Within HSE06 hybrid DFT, the (1 0 0) surface of ScMg4Se5 in I4/mmm (film 7.7 angstroms in thickness) is found to have a work function Φ of 3.2 eV.
Within DFT (PBEsol), the (1 0 0) surface of Y4AsTe3 in I4/mmm (film 6.0 angstroms in thickness) is found to have a work function Φ of 3.3 eV.
The (1 0 0) surface of InNi5 in Cmmm (film 5.5 angstroms in thickness) was studied in AM05, where its work function Φ equals 4.5 eV.
The (1 0 0) surface of BiIn3Te4 in I4/mmm (film 6.2 angstroms in thickness) was studied in HSE06 hybrid DFT (remark: doubtful), where its work function Φ equals 4.3 eV.
Within r2SCAN meta-GGA, the (100) surface of Fe4Co4Ni5 in I4/m (13.4 Å film) is found to have a work function Φ of 4.2 eV.
Within HSE06 hybrid DFT, the (0 1 0) surface of Y3GeTe2 in C2/m (film 12.7 angstroms in thickness) is found to have a work function Φ of 3.3 eV.
The (0 1 0) surface of Nb3As2P in Imm2 (film 10.2 angstroms in thickness) was studied in GAM, where its work function Φ equals 4.4 eV.
The (10-10) surface of Al3TiZr2 in P63/mmc (film 4.7 angstroms in thickness) was studied in HSE03, where its work function Φ equals 3.8 eV.
The (1 0 0) surface of MnV2Ti in Immm (film 4.4 angstroms in thickness) was studied in BEEF-vdW (remark: doubtful), where its work function Φ equals 3.9 eV.
The (0 0 1) surface of PtU in Cmcm (film 6.0 angstroms in thickness) was studied in DFT (PBEsol), where its work function Φ equals 3.7 eV.
Within MS1, the (1 0 0) surface of ScSrP in P4/nmm (film 22.9 angstroms in thickness) is found to have a work function Φ of 3.1 eV.
The (1 0 0) surface of Cr3WV2 in Cmmm (film 4.1 angstroms in thickness) was studied in HSE06 hybrid DFT, where its work function Φ equals 4.7 eV.
The point defect Rh(Pt) (site 3 of 3) in a sheet of Pt2S3Se (1 in every 12 substituted) was studied in DFT (PBEsol), where its work function Φ equals 6.0 eV.
A (110) film of TiTaMoIr (about 9 Å thick, with Rh for the outermost Ir) was studied in DFT (PBEsol), where its work function Φ equals 4.6 eV.
Within DFT (PBEsol), the (1 1 0) surface of Zn2Pt3 in P4/mmm (film 7.9 angstroms in thickness) is found to have a work function Φ of 5.1 eV.
The (1 1 0) surface of AgAuSb in F-43m (film 4.5 angstroms in thickness) was studied in optB86b-vdW (remark: doubtful), where its work function Φ equals 4.9 eV.